Computed values

Compound & Space group & System & Theory & Remark & Result \\
\hline
4H-SiC & - & substitutional nickel on the silicon site, 4H polytype, charge 0, spin 1, on the hexagonal site of Si, about Cs symmetry, nucleus: Si with 4 C at 1.88 to 1.89 Å, 3.1 Å from the atom with the most spin, mean of 2 alike & HSE06 & - & net spin on the atom (in its Voronoi cell) 0.013 electrons; net s spin on the atom (in its PAW sphere) 0.002 electrons; net p spin on the atom (in its PAW sphere) 0.004 electrons; net d spin on the atom (in its PAW sphere) 0.002 electrons \\
non-crystalline HfO2 with 6.7 surface OH groups per square nanometer & - & reaction PH3 → PH2* + H*, 1.19 nm² cell & r2SCAN+rVV10 & one patch of a glass that a learned potential made; other bonds change too & length of the new P-O bond in the product 1.64 Å; length of the new H-Hf bond in the product 1.94 Å \\
yttrium aluminum nitride YAl3N4 & Cm, No. 8 & interstitial boron atom, an ordered alloy & r2SCAN & - & Bader charge of the B atom (defect charge +1) 0.56 e; Bader charge of the B atom (defect charge 0) 0.04 e; Bader charge of the B atom (defect charge -1) -0.56 e; Bader charge of the B atom (defect charge -2) -1.21 e \\
monolayer WS2 on a polar monolayer of CuGaP2Se6 & - & 2×2 on 1×1 cells, the polar layer strained to fit, the polar layer's dipole towards WS2, which lies on its side with the Cu & HSE06 on r2SCAN+rVV10 geometries & not checked against measurements & conduction band offset (WS2's edge minus the polar layer's) 0.363 eV; conduction band edge of WS2 relative to the vacuum below the polar layer -4.128 eV \\
a-GaZnO (Ga:Zn = 2:1) & - & Ga atom (neighbours O at 1.82, 1.90 and 1.91 Å; H at 1.58 Å; nearest metal Ga at 3.23 Å; 1.58 Å from the defect) at an O vacancy holding two H (charge 0; as two H on metals; the missing O was bonded to 3 Ga; nearest metals Ga at 1.9 Å, Ga at 2.0 Å, Ga at 2.4 Å, Ga at 3.3 Å and Ga at 3.4 Å) & r2SCAN & not checked against measurements; a learned potential made the glass; with the core hole its sign may differ & initial-state Ga 1s binding-energy shift (relative to its element's mean in the defect-free film) 0.58 eV; initial-state Ga 1s binding-energy shift (relative to the same atom without the defect) -0.07 eV \\
hydroxylated (101) face of α-cristobalite SiO2 with 4.9 OH nm⁻² present as single silanols & - & band of the antisymmetric Si-O stretch of O bonded to two Si (one mode per cell) at the reacting site after the step O-H* + Si(nPr)Cl3 → O-Si(nPr)Cl2* + HCl, 1.6 nm² cell & rev-vdW-DF2 & such values missed their lab check in r2SCAN+rVV10; the product may have lower forms & harmonic wavenumber 1064 cm-1 \\
gaseous Ta(O)H(OiPr)2 & - & name: hydridodiisopropoxooxotantalum & PBE0-D3(BJ)//ωB97X-D3(BJ) & not checked against measurements; the ion is at best metastable; a dipole-bound anion wouldn't show in this basis & adiabatic electron affinity -0.08 eV \\
bixbyite Y2O3 & - & substitutional phosphorus on the yttrium site, on the 24d site with 6 O neighbours at a mean 2.28 Å & G₀W₀@r2SCAN + r2SCAN relaxation energies & the host's gap may be too narrow; not converged with the cell's size; not checked against measurements & transition level above valence band (+2/0) 4.00 eV \\